crystal & symmetry & system & method & mean nearest-neighbour distance [Å] & geometric slab thickness excluding atomic radii [Å] & shortest interatomic distance [Å] \\
\hline
(110) CaLaYAg surface & P4mm & 5.1 Å thick film & r2SCAN & 3.000 & 2.728 & 2.878 \\